Crystal; Space group; Theory; Calculated least direct gap [eV]
Se3 Sr1 Te1; P212121; HSE06; 1.55